First-principles data

formula & symmetry & system & functional & remark & result \\
\hline
PtCoNi2Si4 & Pm & +1.6% uniaxial strain along [010] & GGA-PBEsol & - & longest Si–neighbour distance in the first coordination sphere 2.607 Å; average transverse strain -0.643 % \\
ScTaC2 & P63/mmc & (11-20) biaxial strain, ε = -0.5% & PET-OMat-S (machine-learned potential) & - & atomic volume 12 A^3/atom \\
AlCu & P4/mmm & - & GGA-PBEsol & without LO-TO splitting & highest phonon wavenumber at q = 0 (without LO–TO splitting) 262 cm^-1 \\
InGaSe2 & P-6m2 & - & GW (G0W0 from PBE) & - & calculated lowest direct band-gap energy E_dir 1.120 eV \\